First-principles data

Fe4MnSc (F-43m) | r²SCAN | formation enthalpy: -0.01 eV per atom
KY2CuO4 (P-3m1) | r²SCAN | formation enthalpy: -2.80 eV per atom
CuNa2P (Cmcm) | rev-vdW-DF2 | formation enthalpy: -0.39 eV per atom
Al2CuLi2 (I4_1/amd) | GGA-PBEsol | formation enthalpy: -0.07 eV per atom
AuLiO2 (C2/m) | r2SCAN+rVV10 | formation enthalpy: -0.96 eV per atom
TaBaO2N (Cc) | r²SCAN | formation enthalpy: -2.66 eV per atom
SnAg5 (R32) | r²SCAN | formation enthalpy: 0.01 eV per atom
PbTe (P6_3/mmc) | r2SCAN+rVV10 | formation enthalpy: -0.48 eV per atom; vs experiment: PbTe (Fm-3m): formation enthalpy = -70.7 kJ/mol (298 K)
LiNbO3-type TaLiO3 | PBE0 | formation enthalpy: -2.82 eV per atom; vs experiment: formation enthalpy = -1419.2 kJ/mol, or -2.9418 eV/atom (hexagonal, 298 K)
IrAs2 (Fm-3m) | r²SCAN | formation enthalpy: -0.19 eV per atom
LuCo (Pm-3m) | LDA | formation enthalpy: -0.28 eV per atom
ZrP2O6F2 (P-3m1) | r2SCAN+rVV10 | formation enthalpy: -2.98 eV per atom
Pt4YGe12 (Im-3) | r²SCAN | formation enthalpy: -0.34 eV per atom
LuCsO2 (P6_3/mmc) | r²SCAN | formation enthalpy: -2.86 eV per atom
Be2ThSe4 (Cccm) | r²SCAN | formation enthalpy: -1.31 eV per atom
Be2ScGe2 (P-3m1) | r²SCAN | formation enthalpy: -0.26 eV per atom